First-principles data

Within PBE, GeS4Sb2 [I-4m2, #119] (pressure: 1.5 GPa) is found to have a change in cell volume of -2.435 %.
α-Hf (pressure: 3 GPa) was studied in PBEsol, where its change in cell volume equals -2.470 %.
Within PBE, HgNi2Si [P4/mmm, #123] (pressure: 4 GPa) is found to have a change in cell volume of -2.734 %.
GaBNAs [P3m1] (at 0.5 GPa) was studied in rev-vdW-DF2, where its change in cell volume equals -1.277 %.
Within PBEsol, Ni2NH [P-4m2] (at 16 GPa) is found to have a change in cell volume of -6.969 %.
Cu3Ir3V2 [P-4m2, #115] (pressure: 5 GPa) was studied in PBEsol, where its change in cell volume equals -1.877 %.
SSeW [R3m, #160] (pressure: 3 GPa) was studied in PBE+D3(BJ), where its change in cell volume equals -4.600 %.
Within r2SCAN, AsC2ClCo4 [P-6m2, #187] (pressure: 2 GPa) is found to have a change in cell volume of -1.024 %.